First-principles data

compound; system; theory; remark; energy change on moving the atom from the sixth layer to the top layer [eV]; 6th-to-2nd-layer segregation energy, negative when segregation is favoured [eV]; 6th-to-3rd-layer segregation energy, negative when segregation is favoured [eV]; segregation energy from the sixth to the fourth atomic layer, negative if favourable [eV]
GaN(10-10) clean surface; neutral As atom on N's site, 1.32 nm² cell; rev-vdW-DF2//r2SCAN+rVV10; r2SCAN+rVV10 missed its lab check; -3.11; -0.84; -0.43; -0.10
Cl-covered Ge(110); neutral Sn atom on Ge's site, 1.36 nm² cell; HSE06-D3(BJ)//r2SCAN+rVV10; "r2SCAN+rVV10 missed its lab check; includes the strain of a crowded layer"; -0.04; -0.02; -0.03; -0.03
chlorine-terminated Ge(110) surface; neutral Pb atom on Ge's site, 1.36 nm² cell; r2SCAN+rVV10; "this method missed its lab check; includes the strain of a crowded layer"; -0.01; -0.14; -0.08; -0.05